formula, symmetry, functional, formation energy [eV atom⁻¹]
Ga3NPAs, P3m1, DFT (PBE), -0.2